compound; case; functional; remark; result
α-quartz SiO₂(0001) with a surface concentration of geminal silanols of 9.7 × 10¹⁴ cm⁻²; ordered monolayer of the aminosilane C16H37NSi (O-H* + R-SiMe2(NMe2) → O-SiMe2R* + HNMe2, R = dodecyl), 2.44 × 10¹⁴ molecules/cm², 2 per cell; optB88-vdW on rev-vdW-DF2 geometries; not checked against measurements; reaction energy per molecule (from the uncoated surface and the gas, negative if favourable) -1.78 eV
bare Cu(111) surface; ordered monolayer of the alcohol C18H38O (R-OH → RO* + ½ H2, R = octadecyl), 4.55 × 10¹⁴ molecules/cm², 1 per cell; rev-vdW-DF2; not checked against measurements; "reaction energy per molecule (from the uncoated surface and the gas, negative if favourable) -1.68 eV; reaction energy per area (from the uncoated surface and the gas, negative if favourable) -7.7 eV/nm²; work function of the uncoated surface 5.07 eV"
bare Mo(110) surface; ordered monolayer of the sulfonic acid C8H18O3S (R-SO3H → RSO3* + ½ H2, R = octyl), 4.77 × 10¹⁴ molecules/cm², 1 per cell; optB88-vdW on rev-vdW-DF2 geometries; not checked against measurements; reaction energy per molecule (from the uncoated surface and the gas, negative if favourable) -3.50 eV
bare wurtzite ZnO(10-10); ordered monolayer of the phosphonic acid C7H9O3P (R-PO(OH)2 → RPO3H* + H*, R = benzyl, H* on a surface anion), 2.98 × 10¹⁴ molecules/cm², 1 per cell; BEEF-vdW on rev-vdW-DF2 geometries; not checked against measurements; reaction energy per molecule (from the uncoated surface and the gas, negative if favourable) -3.22 eV
pristine α-Al₂O₃(0001); ordered monolayer of the thiol C8H18S (R-SH → RS* + H*, R = octyl, H* on a surface anion), 2.56 × 10¹⁴ molecules/cm², 1 per cell; r2SCAN+rVV10 on rev-vdW-DF2 geometries; not checked against measurements; reaction energy per molecule (from the uncoated surface and the gas, negative if favourable) -2.19 eV
bare monoclinic ZrO₂(-111) substrate; ordered monolayer of the phosphonic acid C6H7O3P (R-PO(OH)2 → RPO3H* + H*, R = phenyl, H* on a surface anion), 4.51 × 10¹⁴ molecules/cm², 2 per cell; optB88-vdW on rev-vdW-DF2 geometries; not checked against measurements; reaction energy per molecule (from the uncoated surface and the gas, negative if favourable) -3.08 eV
bare Co(0001) surface; ordered monolayer of the alcohol C4H10O (R-OH → RO* + ½ H2, R = butyl), 4.76 × 10¹⁴ molecules/cm², 1 per cell; r2SCAN+rVV10 on rev-vdW-DF2 geometries; not checked against measurements; "reaction energy per molecule (from the uncoated surface and the gas, negative if favourable) -1.08 eV; work function of the uncoated surface 5.11 eV"
bare Ru(0001) surface; ordered monolayer of the carboxylic acid C9H18O2 (R-COOH → RCOO* + ½ H2, R = octyl), 5.29 × 10¹⁴ molecules/cm², 1 per cell; rev-vdW-DF2; not checked against measurements; "reaction energy per molecule (from the uncoated surface and the gas, negative if favourable) -1.87 eV; reaction energy per area (from the uncoated surface and the gas, negative if favourable) -9.9 eV/nm²; work function of the uncoated surface 5.34 eV"
Ge(100)-(2×1):H with one H per dimer Ge; ordered monolayer of the alkene C13H26 (Ge-H* + R-CH=CH2 → Ge-CH2CH2R*, R = undecyl), 3.13 × 10¹⁴ molecules/cm², 1 per cell; r2SCAN+rVV10 on rev-vdW-DF2 geometries; not checked against measurements; reaction energy per molecule (from the uncoated surface and the gas, negative if favourable) -2.35 eV
bare Au(111); ordered monolayer of the phosphonic acid C10H6F17O3P (R-PO(OH)2 → RPO3H* + ½ H2, R = 1H,1H,2H,2H-perfluorodecyl), 3.43 molecules per nm², 1 per cell; optB88-vdW on rev-vdW-DF2 geometries; "not checked against measurements; without the herringbone reconstruction"; reaction energy per molecule (from the uncoated surface and the gas, negative if favourable) -1.66 eV
bare monoclinic HfO₂(001) substrate; ordered monolayer of the carboxylic acid C12H24O2 (R-COOH → RCOO* + H*, R = undecyl, H* on a surface anion), 3.79 × 10¹⁴ molecules/cm², 1 per cell; BEEF-vdW on rev-vdW-DF2 geometries; "not checked against measurements; includes a rearrangement of the surface"; reaction energy per molecule (from the uncoated surface and the gas, negative if favourable) -2.43 eV
anatase-type TiO₂ with a clean exposed (101) plane; ordered monolayer of the phosphonic acid C11H25O3P (R-PO(OH)2 → RPO3H* + H*, R = undecyl, H* on a surface anion), 2.58 × 10¹⁴ molecules/cm², 1 per cell; BEEF-vdW on rev-vdW-DF2 geometries; not checked against measurements; reaction energy per molecule (from the uncoated surface and the gas, negative if favourable) -2.37 eV
clean TiN(100) surface; ordered monolayer of the carboxylic acid C11H5F17O2 (R-COOH → RCOO* + ½ H2, R = 1H,1H,2H,2H-perfluorodecyl), 2.8 × 10¹⁴ molecules/cm², 1 per cell; r2SCAN+rVV10 on rev-vdW-DF2 geometries; not checked against measurements; "reaction energy per molecule (from the uncoated surface and the gas, negative if favourable) -3.21 eV; work function of the uncoated surface 2.80 eV"
bare W(110) surface; ordered monolayer of the carboxylic acid C3H6O2 (R-COOH → RCOO* + ½ H2, R = ethyl), 4.04 × 10¹⁴ molecules/cm², 2 per cell; rev-vdW-DF2; not checked against measurements; "reaction energy per molecule (from the uncoated surface and the gas, negative if favourable) -2.25 eV; reaction energy per area (from the uncoated surface and the gas, negative if favourable) -9.1 eV/nm²; work function of the uncoated surface 5.08 eV"
β-Si₃N₄(0001) surface bearing 6.0 OH and 6.0 NH per square nanometer; ordered monolayer of the silanetriol C2H8O3Si (O-H* + R-Si(OH)3 → O-Si(OH)2R* + H2O, R = ethyl), 4 × 10¹⁴ molecules/cm², 2 per cell; rev-vdW-DF2; "not checked against measurements; the silanes aren't cross-linked"; "reaction energy per molecule (from the uncoated surface and the gas, negative if favourable) -0.65 eV; reaction energy per area (from the uncoated surface and the gas, negative if favourable) -2.6 eV/nm²"
bare monoclinic WO₃(001) substrate; ordered monolayer of the carboxylic acid C7H6O2 (R-COOH → RCOO* + H*, R = phenyl, H* on a surface anion), 3.69 × 10¹⁴ molecules/cm², 2 per cell; r2SCAN+rVV10 on rev-vdW-DF2 geometries; "not checked against measurements; protons moved, so the layer isn't quite the equation's product"; reaction energy per molecule (from the uncoated surface and the gas, negative if favourable) -1.68 eV
bare Ir(111) surface; ordered monolayer of the thiol C12H26S (R-SH → RS* + ½ H2, R = dodecyl), 3.93 × 10¹⁴ molecules/cm², 1 per cell; BEEF-vdW on rev-vdW-DF2 geometries; "not checked against measurements; a thicker slab probably binds a little more strongly"; reaction energy per molecule (from the uncoated surface and the gas, negative if favourable) -2.11 eV
clean Cu₂O(111) surface; ordered monolayer of the alcohol C12H26O (R-OH → RO* + H*, R = dodecyl, H* on a surface anion), 4.84 × 10¹⁴ molecules/cm², 3 per cell; optB88-vdW on rev-vdW-DF2 geometries; "not checked against measurements; a non-stoichiometric surface may be more stable; not every molecule is bonded to the surface; protons moved, so the layer isn't quite the equation's product; includes a rearrangement of the surface"; reaction energy per molecule (from the uncoated surface and the gas, negative if favourable) -2.42 eV
Si(111) surface whose outermost atoms are each bonded to one terminal H; ordered monolayer of the alkyne C10H18 (Si-H* + R-C≡CH → Si-CH=CHR*, R = octyl), 5.21 × 10¹⁴ molecules/cm², 2 per cell; r2SCAN+rVV10 on rev-vdW-DF2 geometries; not checked against measurements; reaction energy per molecule (from the uncoated surface and the gas, negative if favourable) -2.39 eV